Within r2SCAN+rVV10, Bi$_9$Sn$_8$Te$_9$ [C2/m] is found to have a ΔE$_f$ of -0.2 eV atom⁻¹. Within r2SCAN+U, Fe$_2$O$_{14}$Sr$_6$WZn [C2] is found to have a ΔE$_f$ of -2.6 eV atom⁻¹. HfPd$_6$Th [P6$_3$/mmc] was studied in r²SCAN, where its ΔE$_f$ equals -0.9 eV atom⁻¹. Bi7SnSi5O20(AsO4) [P1] was studied in HSE06, where its ΔE$_f$ equals -1.9 eV atom⁻¹. NaAgAl2O4 [Pc] was studied in r2SCAN+rVV10, where its ΔE$_f$ equals -2.5 eV atom⁻¹. CoErSi [P4/nmm] was studied in r²SCAN, where its ΔE$_f$ equals -0.7 eV atom⁻¹. CeNi2Cu3 [P6/mmm] was studied in PBEsol, where its ΔE$_f$ equals -0.2 eV atom⁻¹. Mg$_{14}$ScY [F$\bar{4}$3m] was studied in r²SCAN, where its ΔE$_f$ equals 0.0 eV atom⁻¹. Au$_3$Cu$_4$O$_{12}$Pb [Im$\bar{3}$] was studied in HSE06, where its ΔE$_f$ equals -0.2 eV atom⁻¹. LuO$_2$Rb [R$\bar{3}$m] was studied in r²SCAN, where its ΔE$_f$ equals -2.9 eV atom⁻¹. Experimentally, CuInTe2 (I-42d) has a formation enthalpy of -107.1 kJ/mol. chalcopyrite CuInTe$_2$ was studied in HSE06, where its ΔE$_f$ equals -0.4 eV atom⁻¹. ordered BeSn$_{0.5}$Si$_{0.5}$P$_2$ [I$\bar{4}$] was studied in HSE06, where its ΔE$_f$ equals -0.4 eV atom⁻¹. Br$_2$CdCl$_3$Tl$_3$ [C2/m] was studied in r2SCAN+rVV10, where its ΔE$_f$ equals -1.1 eV atom⁻¹. Within r²SCAN, AsB$_3$P$_2$ [P3m1] is found to have a ΔE$_f$ of -0.3 eV atom⁻¹. ordered Ga$_{0.5}$Al$_{0.5}$N [Pmc2$_1$] was studied in r²SCAN, where its ΔE$_f$ equals -1.1 eV atom⁻¹. Within r²SCAN, CrNb$_4$S$_4$ [I4/m] is found to have a ΔE$_f$ of -0.9 eV atom⁻¹.